DFT results

1. Ga3AlO6 (space group Cm), +4.5% shear strain between [100] and [010]: rSCAN mean electron effective mass 0.28 m_e
2. Sn$_{3}$HfO$_{8}$ (space group Pmmm), under an applied pressure of 6 GPa: PBEsol mean electron effective mass 0.21 m_e